According to PBEsol, monoclinic V$_{4}$C$_{3}$ (C2/m) has a resistivity at 300 K of 21.0 μΩ cm.
At the PBEsol level, tetragonal YRhInAl$_{4}$ (P4/mmm) shows a resistivity at 300 K of 11.9 μΩ cm.
According to r²SCAN, hexagonal Mg$_{2}$PtSi (P6$_{3}$/mmc) (fixed Mg$_{2}$PtAl cell) has a resistivity at 300 K of 15.1 μΩ cm.
According to r²SCAN, SrLaCu2As2 (P-3m1) has a resistivity at 300 K of 78.9 μΩ cm.